First-principles data

At the transition-state theory on HSE06-D3(BJ)//r2SCAN+rVV10 with a CCSD(T) cluster correction level, the etch step (*Si)3SiBr + H2O(g) → (*Si)2SiBr(OH) + *SiH (H2O breaking the Si-Si back bond) on Si(111), with one Br on each top Si atom (1.15 nm² cell) (remark: r2SCAN+rVV10 missed its lab check on barriers; a higher saddle may lie on the way) shows a common logarithm of the rate in s⁻¹ per empty site for crossing the barrier from the gas at 1 Torr and 25 °C of -46.5, a common logarithm of the rate in s⁻¹ per empty site for crossing the barrier from the gas at 1 Torr and 250 °C of -25.8 and a common logarithm of the rate in s⁻¹ per empty site for crossing the barrier from the gas at 1 Torr and 600 °C of -14.6.

According to transition-state theory on ωB97M-V//r2SCAN+rVV10, the reaction O-SiMe3* + AlCl3 → O-AlCl2* + SiMe3Cl (inhibitor's displacement; following O-H* + SiMe3(NMe2) → O-SiMe3* + HNMe2; the grafted Si is bonded to one O of the surface) on alpha-cristobalite SiO2 (101) surface, single silanol coverage 4.9 /nm² (lateral cell area of 1.63 nm²) (remark: not checked against measurements; a higher saddle may lie on the way; other bonds change too) has a lg(r/s⁻¹) per free surface site, gas → TS, 1 Torr, 400 °C of 1.9, a log k (base 10, s⁻¹) referenced to the adsorbed state, T = 100 °C of -5.9, a log k (base 10, s⁻¹) referenced to the adsorbed state, T = 200 °C of -2.1, a log k (base 10, s⁻¹) referenced to the adsorbed state, T = 300 °C of 0.4 and a log k (base 10, s⁻¹) referenced to the adsorbed state, T = 400 °C of 2.1.